Simulation summary

1. hcp Pd [P63/mmc]: GFN1-xTB (tight binding) (remark: without LO-TO splitting) ω_max(Γ) 182 cm-1